DFT results

Compound	Space group	Case	Functional	Result
Hf3 N8 Si3	C2	at p = 20 GPa	DFT (r2SCAN)	computed smallest direct gap 2.111 eV
PdSe (palladium(II) selenide)	P6₃/mmc	uniaxial strain ε = -1% along [0001]	PET-OMAD-S (machine-learned potential)	energy relative to the unstrained cell 0.566 meV/atom; uniaxial stress, positive in tension -1.058 GPa